{"compound": "Mn3 Rh1", "space_group": "Immm, #71", "method": "DFT-r2SCAN", "V/N [Å³/atom]": 14}